Computed values

the aqueous cleavage of the Si-C bond of SiF3-CH2Cl (a cluster model of a low-k film, as made or after a plasma) by water (3 further explicit waters, in pure water, associative path) was studied in ωB97M-V/C-PCM//B3LYP-D4 (remark: this method missed its lab check; no saddle was found, so a constrained structure stands in for it), where its G(TS1) − G(separated reactants) for Si–O formation at 25 °C equals 25.7 kJ mol⁻¹.
Within transition-state theory on HSE06-D3(BJ)//r²SCAN+rVV10 with a CCSD(T) cluster correction, the etch step (*Si)3CH + CH3(g) → (*Si)3C• + CH4(g) (CH3• taking H) on H-terminated 4H-SiC(000-1) (one H per surface C atom) (periodic slab with a lateral area of 0.98 nm²) (remark: this method missed its lab check on barriers; on the hexagonally stacked one of this polytype's two terraces; semilocal DFT tends to lower or remove radicals' barriers) is found to have a log10 of the forward rate per vacant site (s⁻¹) from the gas at a reactant partial pressure of 1 Torr and 25 °C of -1.7, a log10 of the forward rate per vacant site (s⁻¹) from the gas at a reactant partial pressure of 1 Torr and 250 °C of 0.7, a log10 of the forward rate per vacant site (s⁻¹) from the gas at a reactant partial pressure of 1 Torr and 600 °C of 2.2 and a log₁₀ of the surface reaction rate constant k (s⁻¹) from the adsorbed state at 25 °C of 3.9.